ωB97M-V//r2SCAN+rVV10 run on NH2/NH-terminated amorphous Si3N4 (4.3 NH2/nm², 4.3 NH/nm²), reaction N-H* + SiH(NMe2)3 → N-SiH(NMe2)2* + HNMe2 (SiH(NMe2)3 = tris(dimethylamino)silane), surface cell area 1.16 nm² (remark: r2SCAN+rVV10 missed its lab check on barriers; its edge-sharing tetrahedra may be unusually reactive; one patch of a glass that a learned potential made; the slab has a lower form) finished: transition-state level, with the zero of energy at the separated reactants = 0.49 eV
r2SCAN+rVV10 run on amorphous-like RuO2 layer on Ru(0001) with 3.8 surface OH per nm² (modelling Ru's native oxide), reaction Ru(tmm)(CO)3 → Ru(tmm)(CO)2* + CO (Ru(tmm)(CO)3 = tricarbonyl(trimethylenemethane)ruthenium) at a full inhibitor layer of aniline (bound by aniline + OH* → C6H6N* + H2O; 3.8 per nm²), less one molecule per cell,, surface cell area 1.57 nm² (remark: not checked against measurements; from a constrained structure, not a true saddle; one patch of a glass that a learned potential made; the true top may be higher) finished: transition-state level, with the zero of energy at the separated reactants = 0.55 eV, activation barrier from the adsorbed state = 1.46 eV, E_TS(inhibited) − E_TS(uninhibited), each at its best site = 0.23 eV
optB88-vdW//r2SCAN+rVV10 run on Ru (0001), bare, reaction [C2H3O2]* + HfCp2Cl2 → Cl* + [C2H3O2]Hf(C5H5)2Cl* (HfCp2Cl2 = dichlorobis(cyclopentadienyl)hafnium) at a full inhibitor layer of acetic acid (bound by AcOH → C2H3O2* + ½ H2; 7.6 per nm²), less one molecule per cell,, surface cell area 1.57 nm² (remark: not checked against measurements; from a constrained structure, not a true saddle) finished: transition-state level, with the zero of energy at the separated reactants = 1.37 eV, activation barrier from the adsorbed state = 2.02 eV
r2SCAN+rVV10 run on bare W(110), reaction MoOCl4 → MoOCl3* + Cl* at a full inhibitor layer of acetic acid (bound by AcOH → C2H3O2* + ½ H2; 7.4 per nm²), less one molecule per cell,, 1.48 nm² cell (remark: not checked against measurements; the inhibitors move aside, over an unknown barrier; the top may be a constrained point on the way into the layer) finished: transition-state level, with the zero of energy at the separated reactants = -1.05 eV
optB88-vdW//r2SCAN+rVV10 run on Cu (111), bare, reaction RuO4 → RuO3* + O* at a full inhibitor layer of ethanol (bound by EtOH → C2H5O* + ½ H2; 4.7 per nm²), less one molecule per cell,, surface cell area 1.48 nm² (remark: not checked against measurements; an unconfirmed saddle; its electronic state is in doubt; the inhibitors move aside, over an unknown barrier) finished: transition-state level, with the zero of energy at the separated reactants = -2.44 eV, activation barrier from the adsorbed state = 0.54 eV, E_TS(inhibited) − E_TS(uninhibited), each at its best site = -0.54 eV
optB88-vdW//r2SCAN+rVV10 run on a-HfO2 (6.7 OH/nm²), reaction [C5H7O2]* + Ru(EtCp)2 → EtCp* + [C5H7O2]Ru(EtCp)* (Ru(EtCp)2 = bis(ethylcyclopentadienyl)ruthenium) at a full inhibitor layer of acetylacetone (enol) (bound by Hacac + OH* → C5H7O2* + H2O; 3.3 per nm²), less one molecule per cell,, surface cell area 1.19 nm² (remark: not checked against measurements; from a constrained structure, not a true saddle; one patch of a glass that a learned potential made) finished: transition-state level, with the zero of energy at the separated reactants = 3.92 eV
rev-vdW-DF2//r2SCAN+rVV10 run on Cu2O(100) surface bearing 5.6 bridging OH groups per nm², representing the native oxide of copper, reaction Ru(tmm)(CO)3 → Ru(tmm)(CO)2* + CO (Ru(tmm)(CO)3 = tricarbonyl(trimethylenemethane)ruthenium) at a full inhibitor layer of butanethiol (bound by BuSH + OH* → C4H9S* + H2O; 5.6 per nm²), less one molecule per cell,, surface cell area 1.43 nm² (remark: not checked against measurements; from a constrained structure, not a true saddle) finished: transition-state level, with the zero of energy at the separated reactants = 3.60 eV, activation barrier from the adsorbed state = 4.08 eV, E_TS(inhibited) − E_TS(uninhibited), each at its best site = 2.68 eV
r2SCAN+rVV10 run on pristine TiN(100), reaction [C2H6N]* + Ru(chd)(CO)3 → [C2H6N]Ru(chd)(CO)2* + CO (Ru(chd)(CO)3 = tricarbonyl(1,3-cyclohexadiene)ruthenium) at a full inhibitor layer of bis(dimethylamino)dimethylsilane (bound by SiMe2(NMe2)2 → SiC4H12N* + C2H6N*; 1.1 per nm²), less one molecule per cell,, surface cell area 1.78 nm² (remark: not checked against measurements; from a constrained structure, not a true saddle) finished: transition-state level, with the zero of energy at the separated reactants = 1.00 eV, activation barrier from the adsorbed state = 2.12 eV
r2SCAN on r2SCAN+rVV10 geometries run on GeO2 in non-crystalline form, reaction Ge-O + H2 → Ge-H + H-O of one molecule with one Ge-O bond, min. found across such bonds (remark: barely checked against measurements; a learned potential made the glass; probably about 0.2 eV too low, to judge by coupled cluster on molecules; reducing the cations instead may be far more favourable) finished: transition-state energy relative to the gas-phase molecule and pristine glass = 1.41 eV
HSE06-D3(BJ)//r2SCAN+rVV10 run on a-Al2O3 (7.2 OH/nm²), reaction [C6H6N]* + Mo(C6H6)2 → [C6H6N]Mo(C6H6)* + C6H6 at a full inhibitor layer of aniline (bound by aniline + OH* → C6H6N* + H2O; 4.5 per nm²), less one molecule per cell,, surface cell area 1.11 nm² (remark: not checked against measurements; a structure isn't fully relaxed; from a constrained structure, not a true saddle; one patch of a glass that a learned potential made; the slab has a lower form; the true top may be higher) finished: transition-state level, with the zero of energy at the separated reactants = 1.98 eV
ωB97M-V//r2SCAN+rVV10 run on a-SiO2 (4.1 OH/nm²), reaction O-[C4H12NSi]* + Hf(OiPr)4 → O-Hf(OiPr)3* + [C4H12NSi]OiPr (Hf(OiPr)4 = tetraisopropoxohafnium) at a full inhibitor layer of bis(dimethylamino)dimethylsilane (bound by SiMe2(NMe2)2 + H* → SiC4H12N* + C2H7N; 2.1 per nm²), less one molecule per cell,, surface cell area 1.45 nm² (remark: not checked against measurements; an unconfirmed saddle; one patch of a glass that a learned potential made; the reference layer relaxed to a lower form; the slab has a lower form) finished: transition-state level, with the zero of energy at the separated reactants = 0.15 eV
r2SCAN+rVV10 run on bare Mo(110), reaction SiH2(NEt2)2 → SiH(NEt2)2* + H* (SiH2(NEt2)2 = bis(diethylamino)silane) at a full inhibitor layer of butanethiol (bound by BuSH → C4H9S* + ½ H2; 5.9 per nm²), 1.54 nm² cell (remark: not checked against measurements; a surface atom is drawn up, over an unknown barrier; from a constrained structure, not a true saddle) finished: transition-state level, with the zero of energy at the separated reactants = 5.98 eV, activation barrier from the adsorbed state = 6.50 eV
rev-vdW-DF2 on r2SCAN+rVV10 geometries run on organosilicate glass (SiCOH) with one methyl group to each Si (modelled as Si22C22O33H66), reaction Si-O + HCl → Si-Cl + H-O of one molecule with one Si-O bond, at one 1.63 Å bond picked as typical, with the attacked Si bonded to 3 O and 1 C, and the leaving O to 2 Si at an angle of 133° to the bond (remark: barely checked against measurements; the glass is a bond-switching model; probably about 0.2 eV too low, to judge by coupled cluster on molecules) finished: transition-state energy relative to the gas-phase molecule and pristine glass = 1.20 eV, barrier to reaction from the molecule's energetically most favourable state beside the bond = 1.21 eV
r2SCAN on r2SCAN+rVV10 geometries run on a-SiCN:H with 39 at.% H (modeled as Si36N22C28H54), reaction Si-N + H2 → Si-H + H-N of one molecule with one Si-N bond, one representative 1.78 Å bond, attacked Si coordinated by 3 N and 1 C, leaving N by 3 Si at 120° and 125° to that bond (remark: barely checked against measurements; the glass is a bond-switching model; other bonds change too; probably about 0.2 eV too low, to judge by coupled cluster on molecules; the highest of 3 saddles; a higher saddle may lie on the way) finished: transition-state energy relative to the gas-phase molecule and pristine glass = 2.35 eV, barrier to reaction from the molecule's energetically most favourable state beside the bond = 2.33 eV
r2SCAN+rVV10 run on phosphosilicate glass with one P to eight Si (modelled as Si32P4O74), reaction Si-O + H2 → Si-H + H-O of one molecule with one Si-O bond, at one 1.63 Å bond picked for a low product, with the attacked Si bonded to 4 O, and the leaving O to 2 Si at an angle of 156° to the bond (remark: barely checked against measurements; the glass is a bond-switching model; probably about 0.2 eV too low, to judge by coupled cluster on molecules) finished: transition-state energy relative to the gas-phase molecule and pristine glass = 2.52 eV, barrier to reaction from the molecule's energetically most favourable state beside the bond = 2.29 eV
HSE06-D3(BJ)//r2SCAN+rVV10 run on a-TiO2 (4.1 OH/nm²), reaction O-H* + Ti(NMe2)4 → O-Ti(NMe2)3* + HNMe2 (Ti(NMe2)4 = tetrakis(dimethylamido)titanium) at a full inhibitor layer of butanethiol (bound by BuSH + OH* → C4H9S* + H2O; 2.7 per nm²), less one molecule per cell,, surface cell area 1.46 nm² (remark: not checked against measurements; one patch of a glass that a learned potential made) finished: transition-state level, with the zero of energy at the separated reactants = -1.10 eV, activation barrier from the adsorbed state = 0.50 eV, reaction energy with the products still adsorbed, referenced to the separated reactants = -2.07 eV, energy of the separated products relative to the separated reactants = -1.63 eV
rev-vdW-DF2//r2SCAN+rVV10 run on wurtzite-structure (B4) CoO(0001) with 5.7 bridging OH per nm², standing in for the native oxide of cobalt, reaction O-H* + HfCl4 → O-HfCl3* + HCl at a full inhibitor layer of acetylacetone (enol) (bound by Hacac + OH* → C5H7O2* + H2O; 2.8 per nm²), surface cell area 1.40 nm² (remark: not checked against measurements; from a constrained structure, not a true saddle; the products lie above the transition state; this method nearly closes the oxide's gap) finished: transition-state level, with the zero of energy at the separated reactants = -1.29 eV, E_TS(inhibited) − E_TS(uninhibited), each at its best site = 0.77 eV
rev-vdW-DF2 on r2SCAN+rVV10 geometries run on hybrid organosilica glass (SiCOH) with CH2 substituted for one in four bridging oxygens (simulation cell Si32C16O48H32), reaction Si-O + HCl → Si-Cl + H-O of one molecule with one Si-O bond, min. found across such bonds (remark: barely checked against measurements; the glass is a bond-switching model; probably about 0.2 eV too low, to judge by coupled cluster on molecules; the attacked bond doesn't fully break) finished: transition-state energy relative to the gas-phase molecule and pristine glass = 0.78 eV
r2SCAN+rVV10 run on Ta2O5 in non-crystalline form, reaction Ta-O + NH3 → Ta-NH2 + H-O of one molecule with one Ta-O bond, for one representative 2.02 Å Ta–O bond, attacked Ta coordinated by 6 O, leaving O by 2 Ta, Ta–O–Ta angle 167° (remark: barely checked against measurements; a learned potential made the glass; other bonds change too; probably about 0.2 eV too low, to judge by coupled cluster on molecules; the search is unsure in glasses with a metal; the attacked bond doesn't fully break; a higher saddle may lie on the way) finished: transition-state energy relative to the gas-phase molecule and pristine glass = 1.73 eV
r2SCAN+rVV10 run on GeS2 in non-crystalline form, reaction Ge-S + HF → Ge-F + H-S of one molecule with one Ge-S bond, for one representative 2.26 Å Ge–S bond, attacked Ge coordinated by 4 S, leaving S by 2 Ge, Ge–S–Ge angle 82° (remark: barely checked against measurements; a learned potential made the glass; probably about 0.2 eV too low, to judge by coupled cluster on molecules) finished: transition-state energy relative to the gas-phase molecule and pristine glass = 0.98 eV, barrier to reaction from the molecule's energetically most favourable state beside the bond = 0.99 eV
rev-vdW-DF2 on r2SCAN+rVV10 geometries run on ZrO2 in non-crystalline form, reaction Zr-O + H2 → Zr-H + H-O of one molecule with one Zr-O bond, one bond chosen as representative, 2.13 Å long, coordination 6 O at the attacked Zr and 3 Zr at the leaving O, angles to the bond at that O 110° and 143° (remark: barely checked against measurements; a learned potential made the glass; other bonds change too; probably about 0.2 eV too low, to judge by coupled cluster on molecules; the search is unsure in glasses with a metal; the attacked bond doesn't fully break) finished: transition-state energy relative to the gas-phase molecule and pristine glass = 2.18 eV, barrier to reaction from the molecule's energetically most favourable state beside the bond = 0.68 eV